{"formula": "rhombohedral Ba2CaMg9", "sg": "R-3m", "xc": "r²SCAN", "5p-projected electron count per Ba site in the occupied bands": 6.0, "mean energy of the filled barium 5p states measured from the Fermi level [eV]": -14.03}
{"formula": "cubic Ba2PtInO6", "sg": "Fm-3m", "xc": "r²SCAN", "5p-projected electron count per In site in the occupied bands": 0.7, "mean energy of the filled indium 5p states measured from the Fermi level [eV]": -4.56, "2p-projected electron count per O site in the occupied bands": 5.1, "mean energy of the filled oxygen 2p states measured from the Fermi level [eV]": -2.53}
{"formula": "orthorhombic NaCdAsO4", "sg": "Pnma", "xc": "r²SCAN", "4d-projected electron count per Cd site in the occupied bands": 9.9, "centroid of the occupied Cd 4d PDOS (E_VBM = 0) [eV]": -5.87, "4s-projected electron count per As site in the occupied bands": 0.5, "centroid of the occupied As 4s PDOS (E_VBM = 0) [eV]": -8.16, "4p-projected electron count per As site in the occupied bands": 1.2, "centroid of the occupied As 4p PDOS (E_VBM = 0) [eV]": -4.29}
{"formula": "orthorhombic Rb2TiTeSe2", "sg": "Cmcm", "xc": "r2SCAN+rVV10", "5p-projected electron count per Te site in the occupied bands": 4.9, "centroid of the occupied Te 5p PDOS (E_VBM = 0) [eV]": -1.27, "4p-projected electron count per Se site in the occupied bands": 4.8, "centroid of the occupied Se 4p PDOS (E_VBM = 0) [eV]": -2.23}
{"formula": "tetragonal Sr2Pt4CuGe3", "sg": "P-4m2", "xc": "r²SCAN", "5d-projected electron count per Pt site in the occupied bands": 9.1, "mean energy of the filled platinum 5d states measured from the Fermi level [eV]": -3.62, "3d-projected electron count per Cu site in the occupied bands": 9.8, "mean energy of the filled copper 3d states measured from the Fermi level [eV]": -2.53, "4s-projected electron count per Ge site in the occupied bands": 1.6, "mean energy of the filled germanium 4s states measured from the Fermi level [eV]": -9.12}
{"formula": "rhombohedral SrCdAsI", "sg": "R-3m", "xc": "r2SCAN+rVV10", "5p-projected electron count per I site in the occupied bands": 5.7, "centroid of the occupied I 5p PDOS (E_VBM = 0) [eV]": -2.29}
{"formula": "orthorhombic Y2Mg3Fe2", "sg": "Cmmm", "xc": "r²SCAN", "4d-projected electron count per Y site in the occupied bands": 2.5, "mean energy of the filled yttrium 4d states measured from the Fermi level [eV]": -1.65, "3d-projected electron count per Fe site in the occupied bands": 6.8, "mean energy of the filled iron 3d states measured from the Fermi level [eV]": -2.36}
{"formula": "monoclinic V(SO4)2", "sg": "C2/m", "xc": "r2SCAN+U+rVV10", "3d-projected electron count per V site in the occupied bands": 2.9, "centroid of the occupied V 3d PDOS (E_VBM = 0) [eV]": -2.55, "3p-projected electron count per S site in the occupied bands": 1.2, "centroid of the occupied S 3p PDOS (E_VBM = 0) [eV]": -6.07, "2p-projected electron count per O site in the occupied bands": 4.8, "centroid of the occupied O 2p PDOS (E_VBM = 0) [eV]": -2.90}
{"formula": "tetragonal CaLa2Sn", "sg": "P4/mmm", "xc": "r²SCAN", "5d-projected electron count per La site in the occupied bands": 2.5, "mean energy of the filled lanthanum 5d states measured from the Fermi level [eV]": -1.26, "4f-projected electron count per La site in the occupied bands": 0.1, "mean energy of the filled lanthanum 4f states measured from the Fermi level [eV]": -0.95, "5s-projected electron count per Sn site in the occupied bands": 1.4, "mean energy of the filled tin 5s states measured from the Fermi level [eV]": -7.17}
{"formula": "tetragonal Hf2Al3Ge3", "sg": "P-4m2", "xc": "r²SCAN", "4p-projected electron count per Ge site in the occupied bands": 2.7, "mean energy of the filled germanium 4p states measured from the Fermi level [eV]": -4.12}
{"formula": "rhombohedral AlRhF6", "sg": "R-3", "xc": "r²SCAN", "3p-projected electron count per Al site in the occupied bands": 0.5, "centroid of the occupied Al 3p PDOS (E_VBM = 0) [eV]": -5.87, "4d-projected electron count per Rh site in the occupied bands": 7.0, "centroid of the occupied Rh 4d PDOS (E_VBM = 0) [eV]": -1.72, "2p-projected electron count per F site in the occupied bands": 5.6, "centroid of the occupied F 2p PDOS (E_VBM = 0) [eV]": -4.42}
{"formula": "monoclinic Fr2Ga2As2O", "sg": "C2/m", "xc": "r2SCAN+rVV10", "4p-projected electron count per As site in the occupied bands": 4.0, "centroid of the occupied As 4p PDOS (E_VBM = 0) [eV]": -1.82, "2p-projected electron count per O site in the occupied bands": 5.1, "centroid of the occupied O 2p PDOS (E_VBM = 0) [eV]": -3.40}
{"formula": "C14H8Cd3N10S6", "sg": "P-1", "xc": "r2SCAN+rVV10", "4d-projected electron count per Cd site in the occupied bands": 10, "centroid of the occupied Cd 4d PDOS (E_VBM = 0) [eV]": -7.09, "2p-projected electron count per C site in the occupied bands": 2.3, "centroid of the occupied C 2p PDOS (E_VBM = 0) [eV]": -4.76, "2p-projected electron count per N site in the occupied bands": 3.6, "centroid of the occupied N 2p PDOS (E_VBM = 0) [eV]": -3.69}
{"formula": "orthorhombic TlNiPaS3", "sg": "Cmcm", "xc": "r²SCAN", "6s-projected electron count per Tl site in the occupied bands": 1.9, "centroid of the occupied Tl 6s PDOS (E_VBM = 0) [eV]": -5.16, "6p-projected electron count per Tl site in the occupied bands": 0.8, "3d-projected electron count per Ni site in the occupied bands": 8.8, "centroid of the occupied Ni 3d PDOS (E_VBM = 0) [eV]": -1.28, "6d-projected electron count per Pa site in the occupied bands": 2.9}
{"formula": "rhombohedral Ca2YMg9", "sg": "R-3m", "xc": "r²SCAN", "4d-projected electron count per Y site in the occupied bands": 2.5, "mean energy of the filled yttrium 4d states measured from the Fermi level [eV]": -1.09}
{"formula": "γ-MnO(OH)", "sg": "P21/c", "xc": "r2SCAN+U", "3d-projected electron count per Mn site in the occupied bands": 4.9, "centroid of the occupied Mn 3d PDOS (E_VBM = 0) [eV]": -3.55, "2p-projected electron count per O site in the occupied bands": 5.1, "centroid of the occupied O 2p PDOS (E_VBM = 0) [eV]": -3.85, "1s-projected electron count per H site in the occupied bands": 0.3, "centroid of the occupied H 1s PDOS (E_VBM = 0) [eV]": -7.09}
{"formula": "YSc2Ni", "sg": "Pnma", "xc": "r²SCAN", "4d-projected electron count per Y site in the occupied bands": 2.3, "mean energy of the filled yttrium 4d states measured from the Fermi level [eV]": -1.39, "3d-projected electron count per Sc site in the occupied bands": 1.8, "mean energy of the filled scandium 3d states measured from the Fermi level [eV]": -1.20, "3d-projected electron count per Ni site in the occupied bands": 8.9, "mean energy of the filled nickel 3d states measured from the Fermi level [eV]": -2.18}
{"formula": "rhombohedral BiMgRh2O6", "sg": "R3", "xc": "r²SCAN", "6s-projected electron count per Bi site in the occupied bands": 1.7, "mean energy of the filled bismuth 6s states measured from the Fermi level [eV]": -9.04, "6p-projected electron count per Bi site in the occupied bands": 1.2, "mean energy of the filled bismuth 6p states measured from the Fermi level [eV]": -5.41, "4d-projected electron count per Rh site in the occupied bands": 7.2, "mean energy of the filled rhodium 4d states measured from the Fermi level [eV]": -2.97}
{"formula": "tetragonal Ba4AgAl", "sg": "P4/mmm", "xc": "r2SCAN+rVV10", "5p-projected electron count per Ba site in the occupied bands": 6.0, "mean energy of the filled barium 5p states measured from the Fermi level [eV]": -14.34, "4d-projected electron count per Ag site in the occupied bands": 9.9, "mean energy of the filled silver 4d states measured from the Fermi level [eV]": -4.78, "3p-projected electron count per Al site in the occupied bands": 2.9, "mean energy of the filled aluminum 3p states measured from the Fermi level [eV]": -1.00}
{"formula": "tetragonal RaPtCm2O5", "sg": "P4/mbm", "xc": "r²SCAN", "5d-projected electron count per Pt site in the occupied bands": 8.3, "centroid of the occupied Pt 5d PDOS (E_VBM = 0) [eV]": -2.53, "Cm 6d orbital occupancy per atom": 1.2, "centre of the filled Cm 6d band with respect to the valence band maximum [eV]": -3.41, "Cm 5f orbital occupancy per atom": 7.1, "centre of the filled Cm 5f band with respect to the valence band maximum [eV]": -1.39}
{"formula": "triclinic La2Cu2O5", "sg": "P-1", "xc": "r2SCAN+U", "2p-projected electron count per O site in the occupied bands": 4.9, "centroid of the occupied O 2p PDOS (E_VBM = 0) [eV]": -2.63}
{"formula": "triclinic Sm3(BO3)S3", "sg": "P-1", "xc": "r²SCAN", "3p-projected electron count per S site in the occupied bands": 4.7, "centroid of the occupied S 3p PDOS (E_VBM = 0) [eV]": -1.82}
{"formula": "orthorhombic Sc2Pt2CuZn", "sg": "Ibam", "xc": "r²SCAN", "3d-projected electron count per Zn site in the occupied bands": 10, "mean energy of the filled zinc 3d states measured from the Fermi level [eV]": -7.66}
{"formula": "monoclinic Li3Pb2US6", "sg": "C2/m", "xc": "r²SCAN", "3p-projected electron count per S site in the occupied bands": 4.7, "centroid of the occupied S 3p PDOS (E_VBM = 0) [eV]": -2.14}